Simulation summary

r²SCAN+U gives Rb3Pb2CoF9 [No. 164] an electron mass (in the ab plane) of 17 m_e and an electron mass (along c) of 14 m_e.